Calculated properties

Pt substituting for Al (site 3 of 3) in WAl5 (P6322) (1 in 30) was studied in DFT-r2SCAN, where its density of states within about 0.4 eV of the Fermi energy equals 0.222 states/eV per atom. Within DFT-PBEsol, Pd substituting for Ag (8-fold site) in Ag4 Sr1 Zn1 (P-6m2) (1-in-24 replacement) is found to have a density of states within about 0.4 eV of the Fermi energy of 0.407 states/eV per atom. Within DFT-r2SCAN, Mn substituting for Ni (next to 8 Fe and 4 Ni) in Fe3 Ni3 Pt1 (I4mm) (1-in-15 replacement) is found to have a density of states within about 0.4 eV of the Fermi energy of 0.871 states/eV per atom, an electron spin polarization in an energy window around EF of -61.78 %, a total spin magnetic moment of the cell of 56.88 μ_B and a maximum atom-resolved spin moment of 3.324 μ_B. Within r2SCAN+rVV10, Au4GeSb3 (Pm-3m) is found to have a density of states within about 0.4 eV of the Fermi energy of 0.417 states/eV per atom. Ca2 Ir1 Rh1 Zn4 (Amm2) was studied in DFT-r2SCAN, where its density of states within about 0.4 eV of the Fermi energy equals 0.413 states/eV per atom. Within DFT-HSE06, Sc substituting for Y in Ir4 Sr1 Y1 (F-43m) (1-in-4 replacement) is found to have a density of states within about 0.4 eV of the Fermi energy of 0.510 states/eV per atom. Within r2SCAN+SOC, Y substituting for La in CaLaPdCu (Amm2) (1 in 6) is found to have a density of states within about 0.4 eV of the Fermi energy of 0.634 states/eV per atom. Within TASK, Mn1 O8 Ru1 Sr4 (Cmmm) (remark: not the ground state) is found to have a density of states within about 0.4 eV of the Fermi energy of 0.135 states/eV per atom, an electron spin polarization in an energy window around EF of -34.19 % and a maximum atom-resolved spin moment of 3.500 μ_B. Pt8 Ti1 (I4/mmm) was studied in DFT-HSE06, where its density of states within about 0.4 eV of the Fermi energy equals 0.665 states/eV per atom. Cd substituting for Zr in Co7 Ge6 Zr4 (Im-3m) (1-in-8 replacement) was studied in DFT-HSE06 (remark: doubtful: the average over energy may be far from the value at the Fermi level itself, and can even change the other way), where its density of states within about 0.4 eV of the Fermi energy equals 0.156 states/eV per atom. Within optB88-vdW, a neutral Ge vacancy in Ti5GeSi2 (Ama2) (32-atom cell) is found to have a density of states within about 0.4 eV of the Fermi energy of 0.853 states/eV per atom. Ni substituting for Pt (site 1 of 4) in Pt9 Sn1 Zn2 (P4/mmm) (1-in-18 replacement) was studied in DFT-PBEsol, where its density of states within about 0.4 eV of the Fermi energy equals 0.718 states/eV per atom. Within MGGAC, a neutral Rh-on-Mg antisite defect in Ca1 Mg2 Rh1 (Cmcm) (cell size N_atoms = 32) is found to have a density of states within about 0.4 eV of the Fermi energy of 0.518 states/eV per atom. Within r2SCAN-L, La1 Ni1 Pt4 (P6/mmm) is found to have a density of states within about 0.4 eV of the Fermi energy of 0.785 states/eV per atom. Within vdW-DF-C09, Ni substituting for Ru in Y2RuCo (P4/mmm) (1 in 8) is found to have a density of states within about 0.4 eV of the Fermi energy of 0.820 states/eV per atom. Within DFT (LDA), Fe substituting for Mn in Mn2B (I4/mcm) (1 in 16) is found to have a density of states within about 0.4 eV of the Fermi energy of 0.996 states/eV per atom, a total spin magnetic moment of the cell of 0.003 μ_B and a maximum atom-resolved spin moment of 0.009 μ_B. S substituting for Te (site 1 of 3) in a sheet of Ta2 Te3 (1-in-18 replacement) was studied in DFT-r2SCAN, where its density of states within about 0.4 eV of the Fermi energy equals 0.333 states/eV per atom. Within DFT-PBEsol, a neutral Ni-site vacancy (next to 3 Ge and 3 Ni) in ordered SrNi2Ge0.5Si0.5 (P-3m1) (cell size N_atoms = 32) is found to have a density of states within about 0.4 eV of the Fermi energy of 0.601 states/eV per atom. Within HSEsol, HfGe2BiO8 (I-4m2) is found to have a density of states within about 0.4 eV of the Fermi energy of 0.125 states/eV per atom. Within MN12-SX, 1T-NbSe2 is found to have a density of states within about 0.4 eV of the Fermi energy of 0.450 states/eV per atom. Ag1 Al1 Ba1 Ge2 (I-4m2) was studied in MGGAC, where its density of states within about 0.4 eV of the Fermi energy equals 0.240 states/eV per atom. Pd1 Ta3 V2 (Cmmm) was studied in SCAN, where its density of states within about 0.4 eV of the Fermi energy equals 0.949 states/eV per atom. Within r2SCAN+SOC, a neutral Ga-site vacancy (site 2 of 3) in Ca2 Ga4 Sn1 Zn3 (P-4m2) (cell size N_atoms = 30) is found to have a density of states within about 0.4 eV of the Fermi energy of 0.268 states/eV per atom. Within WC, Ge1 Hf2 Nb1 Si2 Zr3 (Amm2) is found to have a density of states within about 0.4 eV of the Fermi energy of 0.505 states/eV per atom. Mn substituting for vanadium (site 2 of 3) in Cr1 V5 (Cmmm) (20% Mn-doped) was studied in M11-L, where its density of states within about 0.4 eV of the Fermi energy equals 0.991 states/eV per atom. Ge2 Hf1 Ta1 V2 (P4mm) was studied in DFT-HSE06, where its density of states within about 0.4 eV of the Fermi energy equals 0.300 states/eV per atom. W substituting for Ta (next to 3 Mo and 11 Ta) in Ta6Mo (R-3m) (1 in 24) was studied in r2SCAN+SOC, where its density of states within about 0.4 eV of the Fermi energy equals 1.094 states/eV per atom. Within DFT-r2SCAN, Ti3Zn (Pm-3m) is found to have a density of states within about 0.4 eV of the Fermi energy of 1.125 states/eV per atom. Within DFT-PBEsol, S substituting for N (next to 6 W) in C2 N3 V2 W3 (P3m1) (1-in-12 replacement) is found to have a density of states within about 0.4 eV of the Fermi energy of 0.292 states/eV per atom. Within DFT-HSE06, Ag3 In9 Ni2 Pd1 (P3m1) is found to have a density of states within about 0.4 eV of the Fermi energy of 0.239 states/eV per atom. Zn substituting for Ge in Heusler MnCo2Ge (1-in-8 replacement) was studied in DFT-r2SCAN, where its density of states within about 0.4 eV of the Fermi energy equals 0.462 states/eV per atom, its electron spin polarization in an energy window around EF equals 41.79 %, its total spin magnetic moment of the cell equals 38.61 μ_B and its maximum atom-resolved spin moment equals 3.206 μ_B. Au1 Ca1 (Cmcm) was studied in r2SCAN+D3(BJ)-ATM+SOC, where its density of states within about 0.4 eV of the Fermi energy equals 0.505 states/eV per atom.